Calculated properties

Crystal	Space group	Theory	Remark	Result	lab value
Lu(OH)₃ (lutetium hydroxide)	R3c, No. 161	r²SCAN+D4	-	calculated bandgap 4.60 eV	-
Sr₂CrNbO₆	I4/m, No. 87	DFT-HSE06	-	calculated minimum direct band gap 3.63 eV	-
Th₁₃Co₈Au₆Sn₁₃	R3, No. 146	DFT-r2SCAN	-	heat of formation -0.58 eV/atom	-
K2MnS2	Ibam	DFT-PBE	-	calculated bandgap 2.07 eV	-
Li₂PtH₄	P4/mmm, No. 123	DFT-PBEsol	-	cell volume per atom 9.1 Å3/atom	-
ScMnH₈	P4̄2m, No. 111	DFT-r2SCAN	-	net magnetic moment μ 0.00 μB/atom	-
KNa₂BO₃	Pmmn, No. 59	DFT-r2SCAN	-	net magnetic moment μ 0.00 μB/atom	-
AgAuSe	Pnma, No. 62	r²SCAN+rVV10	-	heat of formation -0.07 eV/atom	-
Cs₂MnO₃	C2/m, No. 12	r²SCAN+U	-	maximum on-site magnetic moment 2.27 μ_B; net magnetization 0.00 T; ferromagnetic stabilization energy relative to the lowest competing magnetic order -99 meV per magnetic atom	-
Cu4O4F	C2/c	DFT-r2SCAN	-	crystallographic density D_x 5.54 g/cc; atomisation energy per atom 3.93 eV/atom; DOS(E_F) 0.154 per eV per atom	-
MnFeAl	P3m1, No. 156	DFT-r2SCAN	-	crystallographic density D_x 5.76 g/cc; energy above the lowest-energy combination of other phases 24 meV per atom; atomisation energy per atom 4.03 eV/atom; DOS(E_F) 0.35 per eV per atom	-
AlCrF₅	P1̄, No. 2	r²SCAN+U	-	maximum on-site magnetic moment 2.94 μ_B; net magnetization 0.00 T	-
LaCBr	C2/m, No. 12	r²SCAN+rVV10	-	crystallographic density D_x 5.08 g/cc; energy above the lowest-energy combination of other phases 25 meV per atom; atomisation energy per atom 5.79 eV/atom; DOS(E_F) 0.37 per eV per atom	-
CsK₂As	Fm3̄m, No. 225	r²SCAN+rVV10	-	bulk elastic modulus 18 GPa	-
NaGdHg₂O₄	C2/c, No. 15	DFT-r2SCAN	-	maximum on-site magnetic moment 6.84 μ_B; net magnetization 0.00 T; ferromagnetic stabilization energy relative to the lowest competing magnetic order -2 meV per magnetic atom	-
Tl₂PdF₆	P3̄m1, No. 164	DFT-r2SCAN	-	crystallographic density D_x 7.30 g/cc; energy above the lowest-energy combination of other phases 11 meV per atom; atomisation energy per atom 3.32 eV/atom	-
K₂CdSiS₄	I4̄2m, No. 121	HSEsol	-	calculated minimum direct band gap 4.22 eV; crystallographic density D_x 3.07 g/cc; energy above the lowest-energy combination of other phases 27 meV per atom	-
Er₂Re₂BeSi₃	Cmcm, No. 63	DFT-r2SCAN	4f levels left out	calculated bandgap 0.00 eV	-
γ-CuI	F-43m	r²SCAN+D3	-	heat of formation -0.15 eV/atom	formation enthalpy = -67.8 kJ/mol (298.15 K)
K₂Cd(N₃)₄	C2, No. 5	DFT-r2SCAN	-	cell volume per atom 18.8 Å3/atom	-
Na₂In₂SnS₆	I4̄2d, No. 122	r²SCAN+rVV10	-	cell volume per atom 26.7 Å3/atom	-
LiSbO₃ (lithium antimonate)	C2/m, No. 12	DFT-HSE06	-	calculated minimum direct band gap 5.00 eV; crystallographic density D_x 4.94 g/cc; energy above the lowest-energy combination of other phases 50 meV per atom	-
AlSbOF₄	P2₁, No. 4	DFT-r2SCAN	-	heat of formation -2.99 eV/atom	-
Li₂ZnB₂O₅	P1, No. 1	DFT-r2SCAN	-	cell volume per atom 9.7 Å3/atom	-
UTi₂Ta₂N₅	R3̄m, No. 166	DFT-r2SCAN	-	maximum on-site magnetic moment 1.73 μ_B; net magnetization 0.00 T; absolute value of the spin polarization at E_F 0.0 %; ferromagnetic stabilization energy relative to the lowest competing magnetic order -10 meV per magnetic atom	-
Rb2MnVF6	Fm-3m	DFT-PBE	-	cell volume per atom 15.4 Å3/atom	-
FeSI	I2₁2₁2₁, No. 24	DFT-r2SCAN	-	net magnetic moment μ 0.00 μB/atom	-
BaNiSi₃	I4mm, No. 107	DFT-r2SCAN	-	crystallographic density D_x 5.03 g/cc; energy above the lowest-energy combination of other phases 100 meV per atom; atomisation energy per atom 4.50 eV/atom; DOS(E_F) 0.36 per eV per atom	-
Cs₃RbCr₂O₈	P3̄m1, No. 164	DFT-r2SCAN	-	heat of formation -2.15 eV/atom	-
LaYS₄	Aea2, No. 41	r²SCAN+rVV10	-	crystallographic density D_x 4.69 g/cc; atomisation energy per atom 5.49 eV/atom; DOS(E_F) 0.04 per eV per atom	-
PbCu2F6	C2	DFT-r2SCAN	-	cell volume per atom 14.1 Å3/atom	-
Al2VO4	Imma	r²SCAN+U	-	heat of formation -2.99 eV/atom	-